Computed values

rhombohedral iridium platinum nickel silicide IrPt2NiSi2 (R-3m), at 8 GPa by LDA -> density of electronic states g(E) within roughly 0.2 eV on either side of the Fermi level 0.656 states/eV per atom